First-principles data

crystal	space group	system	functional	surface energy γ [J m-2]
ZrRhSn	P-62m, No. 189	(10-10) surface, top layer Zr, then Rh	DFT-r2SCAN	1.69